Calculated properties

Formula, Space group, Method, G_VRH [GPa], Young's modulus (Voigt–Reuss–Hill average) [GPa], Elastic modulus C11 [GPa], Elastic modulus C12 [GPa], Elastic modulus C13 [GPa], Elastic modulus C33 [GPa]
CsKCa₂As₂ (cesium potassium calcium arsenide), "P4mm, no. 99", PET-OMat-S (machine-learned potential), 8.54, 22.49, 41.33, 6.74, 14.04, 31.99